Ra4Sr2Se3S3 (C2) by r2SCAN (remark: doubtful) → mean electron mass 0.44 m_e